First-principles data

r2SCAN predicts that the recoil ejection of MoF from the surface of monolayer of MoS2, then modified (S replaced by F: 8.6 per nm²) (kick along the outward normal to the group MoF as a whole with ligands that it shared with its neighbours, which has 3 Mo-S, 2 Mo-F and 2 F-Mo bonds to the surface and whose Mo lies 1.90 Å below the highest atom, 1.40 nm² cell at 0 K) has a mean length of its Mo-S bonds to the surface (before the kick) of 2.40 Å, a mean length of its Mo-F bonds to the surface (before the kick) of 2.23 Å, a mean length of its F-Mo bonds to the surface (before the kick) of 2.23 Å, a Mo-F bond length within the group (before the kick) of 2.18 Å, a total Bader charge of the group (before the kick) of 0.65 e and a Bader charge of the kicked Mo (before the kick) of 1.32 e.